bare Ru(0001) slab, surface Ru atom (bonded to 9 Ru, and to 2 C and 2 Co of the adsorbate; 0.2 Å above the adsorbate-free surface's top heavy atom) beside intact adsorbed dicobalt hexacarbonyl tert-butylacetylene, surface concentration Γ = 0.63 nm⁻² by r²SCAN ΔSCF on r²SCAN+rVV10 geometries (remark: its lab check passed, but had no case like this; partly dissociated, with a bond stretched by over 18%) → Ru 3d5/2 core-level binding energy (CLBE, Fermi-level reference, aligned to one measured peak) 279.84 eV, Ru 3d5/2 chemical shift referenced to the substrate's own Ru 3d5/2 line -0.15 eV, initial-state Ru 3d5/2 chemical shift referenced to the substrate signal -0.16 eV, final-state term of ΔE_B(Ru 3d5/2) relative to the substrate peak 0.01 eV